| formula | case | method | remark | CTL (0/-2) relative to the o-Hf0.5Zr0.5O2 VBM [eV] |
|---|---|---|---|---|
| Si_Hf near the interface of amorphous SiO2 capped with orthorhombic Hf0.5Zr0.5O2(100) | 0.1 Å into the amorphous SiO2 from interface 1, at a site bonded to 6 O | TASK | one site in one model; includes a wider rearrangement of the stack; not converged with the cell's size; the same calculation in HSE06 missed its lab check | 4.52 |
| O vacancy with 2 H atoms added near the interface between orthorhombic Hf0.5Zr0.5O2(100) and amorphous Al2O3 | 0.0 Å into the amorphous Al2O3 from interface 1 | HISS | one site in one model; the glass itself may hold the carrier; the same calculation in HSE06 missed its lab check | 5.99 |